Computed values

- monoclinic HfNaI5 (space group No. 12): r2SCAN meta-GGA magnetic moment 0.00 μB per atom
- Na3Sr3VAs4 (space group P63mc): r2SCAN meta-GGA largest atomic moment 1.78 μB, magnetisation 0.08 T, lead of parallel spins over the best other order 3.7 meV per magnetic atom
- monoclinic CuAgB2S4 (space group No. 7): HSEsol volume 14.8 Å³ per atom
- tetragonal GaMnFe2 (space group No. 123), spin-unpolarized: r2SCAN meta-GGA calculated band gap 0.00 eV